DFT results

At the r2SCAN meta-GGA level, Sn2Co4Mo3 in #164 shows a net magnetization of 0.81 μB per atom.